| Compound | Symmetry | System | Theory | Result |
|---|---|---|---|---|
| trigonal GdAlO2 | P-3, no. 147 | - | r2SCAN meta-GGA | formation energy -3.01 eV per atom |
| CsFeO2 | P213 | - | HSE06 hybrid DFT | calculated E_g^dir 4.91 eV; calculated density 4.84 g/cm³; energy relative to the most stable decomposition products -119 meV per atom |
| AlSn2Se5F | Pmm2 | - | r2SCAN+rVV10 | mean atomic volume 25.1 Å³ per atom |
| NiCu4P3 | Cc | no spin | r2SCAN+rVV10 | calculated density 6.35 g/cm³; cohesion energy 4.13 eV per atom; D(E_F) 0.161 per eV per atom |
| orthorhombic CuOs3O8 | Cmmm, no. 65 | - | r2SCAN+U | formation energy -1.14 eV per atom |
| tetragonal Fe3Co4 | I4/mmm, no. 139 | - | r2SCAN meta-GGA | calculated density 8.45 g/cm³; energy relative to the most stable decomposition products -1 meV per atom; cohesion energy 4.89 eV per atom; D(E_F) 0.37 per eV per atom |
| trigonal silicon monobromide | P-3m1, no. 164 | - | r2SCAN meta-GGA | bulk modulus B 22 GPa |
| hexagonal Co2ZnGe (20-21) | P-6m2, no. 187 | - | r2SCAN meta-GGA | γ_surf 1.09 J/m2 |
| tetragonal ZrCO4 | I-42m, no. 121 | - | r2SCAN+rVV10 | calculated density 5.04 g/cm³; energy relative to the most stable decomposition products 100 meV per atom; cohesion energy 6.67 eV per atom |
| 3R-zirconium dichloride | R3m, no. 160 | - | diffusion Monte Carlo on cohesion (with LDA's fixed nodes, against r2SCAN) | ΔE_coh (DMC − DFT) 0.11 eV per atom |
| orthorhombic Cu2SiO4 | Fddd, no. 70 | - | r2SCAN+U | site magnetic moment (max.) 0.72 μ_B; magnetic polarization J 0.00 T; lowest energy among non-FM spin configurations, referenced to FM -10 meV per magnetic atom |
| monoclinic NaSc3Ti5V6N15 | C2, no. 5 | - | r2SCAN meta-GGA | mean atomic volume 9.7 Å³ per atom |
| hexagonal VSeS | P6_3mc, no. 186 | - | r2SCAN+rVV10 | mean atomic volume 19.1 Å³ per atom |
| orthorhombic Sr5Ru3 | Pmmm, no. 47 | - | r2SCAN meta-GGA | mean atomic volume 34.4 Å³ per atom |
| orthorhombic ordered Ga0.5Al1.5O3 | Pna2_1, no. 33 | - | r2SCAN meta-GGA | magnetic moment per atom 0.00 Bohr magnetons per atom |
| tetragonal Cr3Mn2 (111) | P-42_1m, no. 113 | - | r2SCAN+rVV10 | γ_surf 2.11 J/m2 |